Q: What does AM05 give for MgYAu4Al2 (R-3m)?
A: The density of states within about 0.4 eV of the Fermi energy is 0.369 states/eV per atom.

Q: What does GGA-PBEsol give for tetragonal MgYScPd3 (I4/mmm)?
A: The density of states within about 0.4 eV of the Fermi energy is 0.516 states/eV per atom, the Hill shear modulus is 33.33 GPa, the E_Hill is 90.53 GPa, the highest Gamma-point phonon wavenumber of the calculated cell is 280.7 cm^-1, the enthalpy of mixing ΔH_mix from the P4/mmm end members MgSc2Pd3 and MgY2Pd3 is 18.52 meV atom⁻¹ and the Hill-averaged Poisson ratio is 0.358.

Task: estimate the TM result for a neutral H interstitial in TlYbS2 (R-3m) (28-atom cell).
Answer: density of states within about 0.4 eV of the Fermi energy 0.361 states/eV per atom

Q: What does r2SCAN+SOC give for a Re_{Si} center in hexagonal pentaniobium trisilicide (P63/mcm) (substituted fraction x = 1/12)?
A: The density of states within about 0.4 eV of the Fermi energy is 0.652 states/eV per atom.